Calculated properties

Crystal, Symmetry, Theory, C33 [GPa], C44 [GPa], Polycrystalline Poisson's ratio ν (Hill average), Polycrystalline longitudinal elastic wave velocity vl [km s⁻¹], Shear sound speed (polycrystalline) [km s⁻¹], ΘD (elastic) [K]
rhombohedral ordered InP₀.₇₅As₀.₂₅, R3̄m, r2SCAN, 122.8, 45.24, 0.294, 4.649, 2.509, 300.8
TiNb2Ru3, P4/mmm, PBEsol, 339.1, 79.59, 0.355, 5.988, 2.836, 385.2